First-principles data

rigid-ion Morse (force field) gives Ba3SnTi2O9 in P4/mmm, No. 123 a lowest zone-centre optic mode frequency (negative when imaginary) of 95.94 cm-1.
MACE-MPA-0 (machine-learned potential) predicts that L12 ZrIr3 in Pm-3m, No. 221 (+1% biaxial strain parallel to (001), zero out-of-plane strain) has a lowest zone-centre optic mode frequency (negative when imaginary) of 92.14 cm-1.